DFT results

BiSb3Te6 [No. 5], selenium on the tellurium site (site 3 of 6), 1 in every 18 substituted / r2SCAN / density of states within about 0.4 eV of the Fermi level: 0.534 states/eV per atom
Ca3Pt7Cu2 [No. 12], neutral calcium vacancy (16-fold site), periodic cell with 36 atoms / r2SCAN / density of states within about 0.4 eV of the Fermi level: 0.496 states/eV per atom
Y2SnN [No. 194], carbon on the nitrogen site, 1 in every 8 substituted / HSE06 / density of states within about 0.4 eV of the Fermi level: 0.293 states/eV per atom
BaPdZn2 [R3m], Hg substituting for Zn (site 2 of 2), 1 in 16 / MVS / density of states within about 0.4 eV of the Fermi level: 0.539 states/eV per atom
Ca2Ni3As4 [No. 99], lead on the arsenic site (5-fold site), 1 in every 16 substituted / r2SCAN / density of states within about 0.4 eV of the Fermi level: 0.486 states/eV per atom
ZrCuAl (11-20) [No. 187], 6.3 Å thick film / r²SCAN+SOC / density of states within about 0.4 eV of the Fermi level: 0.817 states/eV per atom
Y3ZnGa2 [No. 164] / HSE12s / density of states within about 0.4 eV of the Fermi level: 0.448 states/eV per atom
Sn3GeSi2 [No. 8] / SG4 / density of states within about 0.4 eV of the Fermi level: 0.098 states/eV per atom
Mg2Sc6C [No. 225] / HSE06 / density of states within about 0.4 eV of the Fermi level: 0.664 states/eV per atom
Mg3Ni2Ga [No. 227] / LDA / density of states within about 0.4 eV of the Fermi level: 0.456 states/eV per atom
MnFePt2Ni4 [No. 25] / rMS-RPBEl / density of states within about 0.4 eV of the Fermi level: 0.569 states/eV per atom / spin polarisation near the Fermi level: -26.31 % / largest spin moment on one atom: 3.759 μB
Mg2InGa [No. 123], zinc on the indium site, with 8.33% zinc / LDA (remark: doubtful) / density of states within about 0.4 eV of the Fermi level: 0.347 states/eV per atom
RuCu3Zn4 [No. 123], neutral copper antisite on the ruthenium site, periodic cell with 32 atoms / SOGGA / density of states within about 0.4 eV of the Fermi level: 0.369 states/eV per atom
ZrTiMo2Si4 [No. 25] / M06-SX / density of states within about 0.4 eV of the Fermi level: 0.330 states/eV per atom
Ni3CuAl6 [No. 156], gallium on the aluminum site (site 1 of 6), with 16.7% gallium / vdW-DF-cx / density of states within about 0.4 eV of the Fermi level: 0.225 states/eV per atom
Ir4Mg2CdSi [Fmm2] / r2SCAN / density of states within about 0.4 eV of the Fermi level: 0.360 states/eV per atom / energy of mixing from Ir4Cd3Si and Ir4Mg3Si in the I4/mmm structure: -26.80 meV/atom
Ni4ZnO8 [No. 166], neutral lithium interstitial, periodic cell with 26 atoms / PBEsol (remark: not the ground state) / density of states within about 0.4 eV of the Fermi level: 0.493 states/eV per atom / spin polarisation near the Fermi level: 39.96 % / net spin moment of the cell: 4.748 μB / largest spin moment on one atom: 1.352 μB
Sc3AuIn2 [No. 123] / r²SCAN+SOC / density of states within about 0.4 eV of the Fermi level: 0.794 states/eV per atom
Mg2Ir5B2Ge [No. 127], antimony on the germanium site, 1 in every 4 substituted / rev-vdW-DF2 / density of states within about 0.4 eV of the Fermi level: 0.196 states/eV per atom
PtNi3Si2 [No. 99], aluminum on the silicon site (next to 5 Ni and 4 Pt), 1 in every 8 substituted / optB86b-vdW / density of states within about 0.4 eV of the Fermi level: 0.225 states/eV per atom
TiCr2AlC2 [P63/mmc] / PBEsol / density of states within about 0.4 eV of the Fermi level: 0.673 states/eV per atom / spin polarisation near the Fermi level: 14.77 % / largest spin moment on one atom: 0.643 μB
Pt3Al [Pm-3m] / mBEEF / density of states within about 0.4 eV of the Fermi level: 0.555 states/eV per atom
Y3AsS2 [No. 71] / r2SCAN / density of states within about 0.4 eV of the Fermi level: 0.362 states/eV per atom
Hf3Co2Ga4 [No. 174], tin on the gallium site (9-fold site), with 8.33% tin / LDA / density of states within about 0.4 eV of the Fermi level: 0.490 states/eV per atom
Mg3Pd2AuGa3 [No. 189], copper on the magnesium site, 1 in every 9 substituted / HSE03 / density of states within about 0.4 eV of the Fermi level: 0.284 states/eV per atom
Hf3TiSe4Te4 [P3m1], neutral Hf-on-Te antisite (site 4 of 4), 36-atom cell / BEEF-vdW / density of states within about 0.4 eV of the Fermi level: 0.491 states/eV per atom
NbRu2RhAl2 [No. 99], nickel on the ruthenium site (8-fold site), 1 in every 8 substituted / LDA / density of states within about 0.4 eV of the Fermi level: 0.498 states/eV per atom
LaCu2Bi2S2O4 [C2/m] / SG4 / density of states within about 0.4 eV of the Fermi level: 0.369 states/eV per atom
Sc5Fe2Cu [No. 69], silver on the copper site, 1 in every 4 substituted / PBEsol / density of states within about 0.4 eV of the Fermi level: 1.110 states/eV per atom
Zr3Pt2PdZn3 [P31m], neutral B interstitial, 27-atom cell / PBEsol / density of states within about 0.4 eV of the Fermi level: 0.584 states/eV per atom
TiNiP [No. 62], cobalt on the nickel site, 1 in every 8 substituted / SOGGA11 / density of states within about 0.4 eV of the Fermi level: 0.680 states/eV per atom
ZrN [I4/mmm], neutral Zr vacancy, under +1.6% of biaxial strain in the (001) plane, 32-atom cell / optB88-vdW / density of states within about 0.4 eV of the Fermi level: 0.325 states/eV per atom